According to rVV10, V_Nb^× in NbWS3Se in Pm, #6 (supercell size: 36 atoms) has a N(E) within ~0.4 eV of EF of 0.508 states/eV per atom.
According to rVV10, Bi substituting for W (site 3 of 3) in TaW3S4Se4 in Pm (1 in 6) has a N(E) within ~0.4 eV of EF of 0.447 states/eV per atom.